First-principles data

K2Zr(NH2)6 (#167) by DFT-r2SCAN → ab-plane hole mass 3.7 m_0, hole mass parallel to the c-axis 1.1 m_0
LiCrMo2O8 (#2) by r2SCAN+U → hole mass along an axis tilted 4° from [101] 26 m_0
Na2PuO2Cl4 (C2/m) by DFT-r2SCAN → hole effective mass along b 1.2 m_0, hole effective mass at 10° from the a* axis 5.7 m_0, mh* (10° from c) 12 m_0
KFe2Se3 (#63) by DFT-r2SCAN → hole mass parallel to the c-axis 0.90 m_0, effective hole mass parallel to a 1.6 m_0, hole effective mass along b 2.5 m_0
OsOF3 (#19) by DFT-r2SCAN → hole effective mass along b 0.30 m_0, hole mass parallel to the c-axis 9.4 m_0
Pb4SnTeS4 (#160) by r2SCAN+rVV10 → ab-plane hole mass 0.16 m_0, hole mass parallel to the c-axis 0.14 m_0
Ag(AsF6)F (#62) by DFT-r2SCAN → effective hole mass parallel to a 2.7 m_0, hole effective mass along b 6.4 m_0
C9H13N3O4 (#2) by r2SCAN+rVV10 → valence-band hole effective mass at an angle of 5° to a 3.2 m_0, hole mass along an axis tilted 6° from [01−1] 14 m_0, hole mass along an axis tilted 16° from [1−1−1] 50 m_0
Ba8Bi4O17 (P1) by DFT-r2SCAN → hole mass mh at 5° off the b-axis 0.57 m_0, valence-band hole effective mass at an angle of 5° to a 0.60 m_0
FeB12H12 (P-1) by r2SCAN+rVV10 → hole effective mass along b 4.6 m_0
MoB2O6 (#72) by DFT-r2SCAN → hole mass parallel to the c-axis 1.4 m_0, hole effective mass along b 3.4 m_0, effective hole mass parallel to a 19 m_0
NaBa2LaF8 (#119) by DFT-r2SCAN → ab-plane hole mass 6.4 m_0, hole mass parallel to the c-axis 35 m_0
Ba2MnNpS6 (#12) by DFT-r2SCAN → mh* (3° from c) 0.37 m_0, hole effective mass along b 0.42 m_0, hole effective mass at 3° from the a* axis 0.88 m_0
LaAg3F6 (P21/c) by DFT-r2SCAN → mh* (3° from c) 3.4 m_0, hole effective mass along b 5.0 m_0, hole effective mass at 3° from the a* axis 22 m_0
BaCu2O4 (#88) by DFT-r2SCAN → ab-plane hole mass 7.5 m_0, hole mass parallel to the c-axis 6.9 m_0
AgZn(SO4)2 (C2/m) by DFT-r2SCAN → hole effective mass along b 1.4 m_0, hole mass along an axis tilted 22° from [101] 1.5 m_0, hole mass along an axis tilted 13° from [10−1] 2.3 m_0
KAgIBr6 (P1) by r2SCAN+rVV10 → effective mass of holes in the [1−10] direction 0.24 m_0, hole mass along an axis tilted 27° from [110] 19 m_0, mh* (12° from c) 21 m_0
C10H7Br5O2 (Cc) by r2SCAN+rVV10 → effective hole mass parallel to a 2.0 m_0, hole effective mass along b 28 m_0
BaPbSn (#156) by DFT-r2SCAN → ab-plane hole mass 0.087 m_0, hole mass parallel to the c-axis 0.18 m_0
Rb4Hg3F10 (I4/mmm) by DFT-r2SCAN → ab-plane hole mass 1.0 m_0
KYSiS4 (P21) by DFT-r2SCAN → hole effective mass along b 1.0 m_0, valence-band hole effective mass at an angle of 35° to a 2.6 m_0, effective mass of holes at 35° to the ab-plane normal 9.2 m_0
RbAg3Cd(CN)6 (P312) by DFT-r2SCAN → ab-plane hole mass 1.7 m_0, hole mass parallel to the c-axis 3.1 m_0
Rb2SnBr6 (#87) by r2SCAN+rVV10 → ab-plane hole mass 1.5 m_0, hole mass parallel to the c-axis 1.7 m_0
Li2PuBr6 (#162) by r2SCAN+rVV10 → ab-plane hole mass 1.8 m_0, hole mass parallel to the c-axis 3.7 m_0
Ag2Be2F7 (#12) by DFT-r2SCAN → hole effective mass along b 3.1 m_0, hole effective mass at 2° from the a* axis 43 m_0
K2Y2ZrS6 (C2/m) by r2SCAN+rVV10 → hole effective mass along b 0.56 m_0, effective hole mass parallel to a 0.60 m_0, hole effective mass mh* normal to the (001) plane 14 m_0
Cs2PaOI5 (I4mm) by r2SCAN+rVV10 → ab-plane hole mass 1.4 m_0, hole mass parallel to the c-axis 0.82 m_0
serpentine Co3Si2O5(OH)4 (#157) by r2SCAN+U+rVV10 → ab-plane hole mass 4.4 m_0
Li2FeSnO4 (#15) by r2SCAN+U → hole effective mass along b 27 m_0
NH4HS2O7 (P21/c) by r2SCAN+rVV10 → hole effective mass along b 18 m_0, effective mass of holes at 8° to the ab-plane normal 26 m_0, valence-band hole effective mass at an angle of 8° to a 31 m_0
NiU3O10 (#2) by r2SCAN+U → valence-band hole effective mass at an angle of 11° to a 3.9 m_0, effective mass of holes at 28° to the ac-plane normal 11 m_0, effective mass of holes at 11° to the ab-plane normal 19 m_0
K3YAs2O6 (P-3m1) by DFT-r2SCAN → ab-plane hole mass 1.4 m_0, hole mass parallel to the c-axis 2.0 m_0